Computed values

| Crystal | Symmetry | System | Method | Remark | Result |
|---|---|---|---|---|---|
| intermetallic Li₂Zn(112̄0) surface | R3m | t_film = 5.7 Å | PBE | - | surface energy per unit area 0.49 J/m² |
| chromium iron telluride CrFeTe₂ | Imm2 | - | LDA | doubtful: it includes the strain energy of another functional's geometry | heat of formation 0.21 eV/atom |
| B₂Al₃P₄As | R3m | neutral P vacancy (site 3 of 4), 40-atom cell, chemical potentials of the pure elements | SevenNet-0 (machine-learned potential) | - | defect formation energy 1.99 eV |
| Ge₄Si(001) surface | C2/m | slab thickness 16.5 Å, H-passivated | PBE | - | slab thickness between the outermost non-H nuclei 15.71 Å; d_min (non-H atoms only) 2.407 Å |
| NbW₃S₂Se₆ | P3m1 | Br replacing Se (site 1 of 6), on 1 of 18 sublattice sites | PET-MAD-S 1.6 (machine-learned potential) | doubtful: it includes the strain energy of another functional's geometry | ΔE_sub 0.81 eV |
| Ba₆SiGeO₁₀ | I4̄2m | - | PBEsol | - | mass per unit volume 6.048 g cm⁻³; average distance from each atom to its closest neighbor 2.132 Å; lattice constant a 7.227 Å; unit-cell parameter c 11.40 Å; mean separation ⟨d⟩ between germanium and its 4 closest neighbors 1.764 Å; mean separation ⟨d⟩ between silicon and its 4 closest neighbors 1.655 Å |
| TiSnSe4 | P3m1 | neutral Ti interstitial, 24-atom cell, from the pure elements | MACE-MPA-0 (machine-learned potential) | doubtful: it includes the strain energy of another functional's geometry | defect formation energy -2.11 eV |
| indium gallium yttrium nitride InGaY₂N₄ | P4̄2m | neutral In vacancy, 32 atoms/cell | PBE | - | M_tot per cell 3 μ_B; maximum atom-resolved spin moment 0.374 μ_B |